DFT results

crystal & symmetry & theory & calculated energy band gap [eV] & expt. \\
\hline
Cu$_3$TiO$_4$ & Pnnm, orthorhombic & r2SCAN+U & 1.5 & Cu3TiO4 (phase not stated): optical gap 2.15 eV ((Ahν)^1/2 plot, UV-Vis DRS Tauc plot) \\